Computed values

r2SCAN+rVV10 run on AlF₃ adsorption complex on clean Cu(111), intact molecule, surface coverage 1.14 nm^-2 finished: shortest bond from adsorbate Al to surface Cu = 2.52 Å, shortest bond from adsorbate F to surface Cu = 2.27 Å, largest change in Al-F bond length on adsorption = 0.068 Å
ωB97M-V//ωB97X-D3(BJ) run on gas-phase dissociation SiCl2(OSiMe3) → SiCl2 + OSiMe3 (remark: not checked against measurements) finished: bond dissociation energy at 0 K = 3.71 eV
HSE06-D3(BJ)//r2SCAN+rVV10 run on Si(100)-(2×1):H with one H per dimer atom, etch step (*Si)2(*SiH)SnF + HF(g) → (*Si)2SnF2 + *SiH2 (HF breaking the Sn-Si dimer bond; Sn in place of the reacting Si atom), simulation cell of 1.18 nm² (remark: its k-points omit Γ, so the gap may be too wide) finished: theoretical gap of the thin slab with its surface states (before the step) = 2.04 eV, highest occupied level of the slab (before the step, relative to vacuum) = -5.84 eV, lowest unoccupied level of the slab (before the step, relative to vacuum) = -3.80 eV, theoretical gap of the thin slab with its surface states (at the transition state) = 2.07 eV, theoretical gap of the thin slab with its surface states (with the products adsorbed) = 2.08 eV
r2SCAN ΔSCF run on amorphous phase of In-Ga-Zn-O with 2:1:1 cation stoichiometry, O atom (of a hydroxyl; neighbours In at 2.13 Å (which has 6 O), In at 2.18 Å (6 O), In at 2.51 Å (5 O); H at 1.004 Å; 1.0 Å from the defect) at interstitial H (charge -1; as a hydroxyl; nearest metals In at 2.8 Å, In at 2.8 Å, In at 2.9 Å, In at 3.0 Å and In at 3.1 Å) (remark: a learned potential made the glass; it may ionize in a larger cell; metals trap two of the electrons, and in HSE06 such forms are almost never as stable as charge +1; includes a lasting rearrangement of the glass; without the cell's charged background, about 0.2 eV higher per unit of positive charge) finished: core-level O 1s binding-energy shift (relative to its element's mean in the defect-free film) = 0.75 eV
LAK on r2SCAN geometries run on amorphous Ga-Zn oxide (Ga:Zn = 1:5), Zn atom (bonded to 4 O at 1.89 to 2.08 Å), defect-free, quenched sample 1 (remark: such values missed their lab check; a learned potential made the glass) finished: quadrupole coupling C_Q of ⁶⁷Zn = -33.0 MHz
rev-vdW-DF2//r2SCAN+rVV10 run on rearranged form of hydroxylated hexagonal La2O3(0001), with OH, after replacing 10.0 OH per nm² by Cl, removal of one surface atom as LaCl3(g), 1.20 nm² cell (remark: not checked against measurements; a rebuilt layer, which a real surface needn't reach; an upper bound) finished: removal energy (at the easiest site found, with any ligands taken from the surface) = 4.75 eV
r2SCAN+rVV10 on rev-vdW-DF2 geometries run on (0001) face of beta-Si₃N₄ covered with 6.0 OH and 6.0 NH per nm², ordered monolayer of the silanetriol C11H26O3Si (O-H* + R-Si(OH)3 → O-Si(OH)2R* + H2O, R = undecyl), molecules packed at 4 per nm², 2 to a cell (remark: this kind of calculation missed its lab check; such changes were mostly too negative; the silanes aren't cross-linked) finished: change in work function on coating (the step in the vacuum level, with no band bending) = -1.64 eV
DFT-PBEsol run on (101) surface of α-cristobalite SiO₂ with 4.9 Q³ silanols/nm², band of the antisymmetric Si-O stretch of O bonded to two Si (one mode per cell) at the reacting site after the step O-SiH3* + H2O → O-SiH2(OH)* + H2 (earlier: SiH3(NiPr2) binds at O-H and loses NiPr2 as HNiPr2), in-plane cell area of 1.6 nm² (remark: such values missed their lab check in r2SCAN+rVV10; the product may have lower forms) finished: harmonic wavenumber = 1146 cm-1
r2SCAN + Boltzmann transport with a constant mean free path run on Ti5Ge3 in P63/mcm, r2SCAN structure (remark: this method missed its lab check; a component's sign depends on the scattering that is assumed; the bands' parts of the mean Hall coefficient nearly cancel, so unequal scattering could change even its sign) finished: ordinary weak-field Hall coefficient at 295 K (negative if electron-like) (field along a) = -0.276 ×10⁻¹⁰ m³/C, ordinary weak-field Hall coefficient at 295 K (negative if electron-like) (field along c) = 3.98 ×10⁻¹⁰ m³/C, ordinary weak-field Hall coefficient at 295 K (negative if electron-like) (averaged over directions) = 1.14 ×10⁻¹⁰ m³/C
ωB97M-V//ωB97X-D3(BJ) run on gaseous S(NEt2), name: (diethylamido)sulfur (remark: not checked against measurements) finished: adiabatic ionization energy = 7.43 eV
PBEsol on r2SCAN+rVV10 geometries run on free-standing (-111) slab of monoclinic (P21/c) Hf₀.₅Zr₀.₅O₂ with 5 cation layers, Hf/Zr/Hf/Zr plane sequence, 4 substitutional NH on O sites per side per 44 Å² cell (remark: not checked against measurements) finished: surface energy (mean of both faces, relative to the crystal and free NH3 and H2O at 0 K) = 2.64 J/m², energy relative to the bulk monoclinic (P21/c) phase and free NH3 and H2O at 0 K = 724.1 meV per cation, energy change from the bare film (per O replaced by NH, taking up NH3 and giving off H2O, negative if favorable) = 1.037 eV
PBEsol (partly with r2SCAN force constants) + T-matrix and Boltzmann transport run on c-boron monophosphide, point defect C_{B}, zero net charge, N↑ − N↓ = 1 (remark: the same calculation in r2SCAN missed its lab check; leaves out scattering by the defect's spin or reorientation; from a small supercell, whose images affect the defect strongly; sensitive to a small gap between the defect's levels) finished: lattice thermal conductivity at 300 K (1e17 defects/cm³) = 495 W/(m K), lattice thermal conductivity at 300 K (1e18 defects/cm³) = 495 W/(m K), lattice thermal conductivity at 300 K (1e19 defects/cm³) = 489 W/(m K), lattice thermal conductivity at 300 K (1e20 defects/cm³) = 439 W/(m K), lattice thermal conductivity at 300 K (1e21 defects/cm³) = 263 W/(m K)
RPBE ΔSCF on r2SCAN+rVV10 geometries run on gaseous tris(dimethylamido)(methyl)tin (SnMe(NMe2)3), C atom (bonded to 3 H and N; one of 6 alike), isolated molecule finished: core-level C 1s binding energy (from the vacuum level, calibrated to one measured line) = 290.77 eV, core-level C 1s binding-energy shift (relative to C bonded to 4 H in gaseous CH4) = -0.07 eV
r2SCAN+rVV10 run on EtCOOH adsorbed on Mo(110), with half a layer of O in threefold hollows (2×1), intact molecule, surface coverage 0.89 nm^-2 finished: shortest bond from adsorbate O to surface Mo = 2.18 Å, shortest hydrogen bond (O-H···O, from the adsorbate's H to the acceptor) = 1.50 Å, largest change in C-O bond length on adsorption = -0.069 Å, largest change in O-H bond length on adsorption = 0.069 Å, largest change in C-C bond length on adsorption = 0.021 Å
rev-vdW-DF2 on r2SCAN+rVV10 geometries run on silicon-rich amorphous SiN:H containing 13 at.% hydrogen (modeled as Si₅₂N₅₆H₁₆), reaction Si-N + NH3 → Si-NH2 + H-N of one molecule with one Si-N bond, at one 1.78 Å bond picked as typical, with the attacked Si bonded to 3 N and 1 Si, and the leaving N to 3 Si at angles of 116° and 122° to the bond (remark: not checked against measurements; the glass is a bond-switching model) finished: energy of the molecule beside the bond before it reacts (relative to the free gas and the empty glass) = -0.56 eV
LAK on r2SCAN geometries run on amorphous phase of In-Ga-Zn-O with 4:2:3 cation stoichiometry, interstitial H (charge 0; as H on metal; nearest metals Zn at 1.8 Å, Ga at 2.6 Å, Zn at 2.8 Å, In at 2.8 Å and In at 3.1 Å) (remark: not checked against measurements; a learned potential made the glass; the structure isn't a minimum in HSE06; this form is never the stable one in HSE06) finished: standard deviation of the whole ESR pattern from In, Ga and H hyperfine splittings = 20.5 mT, standard deviation of the whole ESR pattern from In, Ga and H hyperfine splittings (without the nucleus that adds most) = 9.9 mT, participation ratio of the spin (as a share of a cell of about 170 atoms) = 0.031